Calculations on Cs2ZrBr5I [I4mm, #107] with r2SCAN+rVV10 yield a m_h* (harmonic average over directions) of 0.960 mₑ.

With r2SCAN+D3(BJ), we obtain for LaLu2F3At6 [Cm, #8] a m_h* (harmonic average over directions) of 0.469 mₑ.

Calculations on magnesium mercury zinc oxide (MgHg2Zn2O5) [R3m, #160] with HLE17 yield a m_h* (harmonic average over directions) of 0.725 mₑ.

With GGA-PBEsol, we obtain for Na2RaSnSe4 [I-42m] (remark: doubtful) a m_h* (harmonic average over directions) of 1.030 mₑ.

With DFT-LDA, we obtain for silver zinc aluminum sulfide (AgZn2AlS4) [I-42m, #121] a m_h* (harmonic average over directions) of 0.510 mₑ.

Calculations on LiMgBi intermetallic [P6_3mc, #186] with r²SCAN yield a m_h* (harmonic average over directions) of 0.125 mₑ.

With r2SCAN+D3(BJ), we obtain for Ag3ScIn2Te6 [C2] a m_h* (harmonic average over directions) of 0.455 mₑ.

With r2SCAN+D3(BJ)-ATM, we obtain for AlNbO4 [P2/c] (remark: doubtful) a m_h* (harmonic average over directions) of 1.994 mₑ.

With GGA-PBEsol, we obtain for rubidium indium bromide (RbInBr6) [P1, #1] (remark: doubtful) a m_h* (harmonic average over directions) of 2.557 mₑ.

Calculations on InB4N5 [Imm2] with MS2 yield a m_h* (harmonic average over directions) of 1.012 mₑ.

Calculations on BeMg3S2Te2 [R3m] with AK13 yield a m_h* (harmonic average over directions) of 0.620 mₑ.

With GGA-PBEsol, we obtain for SrLaNO [R3m, #160] a m_h* (harmonic average over directions) of 1.530 mₑ, a Hill-averaged shear modulus G_H of 52.68 GPa, a polycrystalline Young's modulus (Hill) of 135.6 GPa, a c11 of 190.8 GPa and a c12 of 75.15 GPa.

Calculations on Sc3In2AlN6 [Amm2] with r²SCAN (remark: doubtful) yield a m_h* (harmonic average over directions) of 0.600 mₑ.

Calculations on BiSbSSe2 [C2/m] with r2SCAN+D3(BJ) (remark: doubtful: the gap is so narrow that the bands may be inverted) yield a m_h* (harmonic average over directions) of 0.183 mₑ.

Calculations on hafnium zirconium tin sulfide (HfZrSn2S8) [Cm, #8] with r2SCAN+D3(BJ) yield a m_h* (harmonic average over directions) of 0.935 mₑ, a maximum phonon frequency at Γ (simulation cell) of 359.4 cm⁻¹ and an E_mix (ref. ZrSnS4 and HfSnS4, both P3m1) of 0.153 meV/atom.

Calculations on BaOCl [C2/m] with r2SCAN+rVV10 yield a m_h* (harmonic average over directions) of 6.263 mₑ.

With r2SCAN+D4, we obtain for cadmium silver chloride (CdAgCl3) [P-31m, #162] (remark: doubtful) a m_h* (harmonic average over directions) of 1.500 mₑ.

With GGA-PBEsol, we obtain for Cs2NaAsBrCl5 [I4mm, #107] (remark: doubtful) a m_h* (harmonic average over directions) of 2.087 mₑ.

Calculations on La2YCu3O6 [C2/m] with PBEsol+U (remark: doubtful) yield a m_h* (harmonic average over directions) of 3.528 mₑ.

Calculations on rubidium scandium telluride (RbScTe2) [P6_3/mmc, #194] with EV93 yield a m_h* (harmonic average over directions) of 0.386 mₑ.

Calculations on Sn2PtS3Se3 [P3m1, #156] with r2SCAN+D3(BJ) yield a m_h* (harmonic average over directions) of 1.192 mₑ.

Calculations on MgSbS2Br [C2/m] with GGA-PBEsol yield a m_h* (harmonic average over directions) of 2.231 mₑ, a Hill-averaged shear modulus G_H of 25.31 GPa, a polycrystalline Young's modulus (Hill) of 62.66 GPa, a ν (Hill average) of 0.238 and a longitudinal wave speed c_L in a polycrystal of 4.166 km/s.

Calculations on Ge5SSe3Te [R3m, #160] with GGA-PBEsol yield a m_h* (harmonic average over directions) of 0.204 mₑ.

Calculations on MgSc2SiO6 [R-3, #148] with r²SCAN (remark: doubtful) yield a m_h* (harmonic average over directions) of 2.356 mₑ.